crystal  system  theory  remark  core-level In 3d binding-energy shift (relative to its element's mean in the defect-free film) [eV]
low-density a-InGaZnO$_{4}$ (ρ = 5.24 g/cm³)  In atom (with a share of the trapped electrons; neighbours O at 2.16, 2.25, 2.30 and 2.39 Å; nearest metal In at 3.04 Å; 5.12 Å from the defect) at an O vacancy holding one H (charge -1; as H on metal; the missing O was bonded to 1 In, 1 Ga and 1 Zn; nearest metals Ga at 1.8 Å, Zn at 2.1 Å, In at 2.3 Å, Zn at 2.9 Å and Zn at 3.2 Å)  r2SCAN ΔSCF  not checked against measurements; a learned potential made the glass; it may ionize in a larger cell; metals trap two of the electrons, and in HSE06 such forms are almost never as stable as charge +1; without the cell's charged background, about 0.2 eV higher per unit of positive charge  -0.81
amorphous phase of In-Ga-Zn-O with 2:1:1 cation stoichiometry  In atom (with a share of the trapped electrons; neighbours O at 2.14, 2.21, 2.25 and 2.40 Å; nearest metal Ga at 2.89 Å; 1.68 Å from the defect) at an O vacancy (charge 0; the missing O was bonded to 2 In and 1 Ga; nearest metals Ga at 1.6 Å, In at 1.7 Å, In at 2.2 Å, Zn at 3.8 Å and In at 3.9 Å)  HSE06 ΔSCF on r2SCAN geometries  not checked against measurements; a learned potential made the glass  0.04